Calculated properties

Calculations on Co2Ta (I4/mmm, No. 139) with r²SCAN yield a formation energy of -0.12 eV per atom.